Crystal & Space group & Case & Theory & Result \\
\hline
CuAu-ordered Ga2PAs & - & - & GFN1-xTB (tight binding) & volume 23.2 Å^3/atom \\
CsGeBr3 & Pm-3m & same cell size and shape as CsSnBr3 & DFT (PBE) & ⟨dNN⟩ 3.200 Å; ⟨dNN⟩ (Ge site, 6-fold coordination) 2.955 Å \\
MgCd3S2Se2 & Cmm2 & - & r2SCAN meta-GGA & volume 26.4 Å^3/atom \\
VNb2KO8 & Pmmn & - & PBE+U & volume 15.7 Å^3/atom \\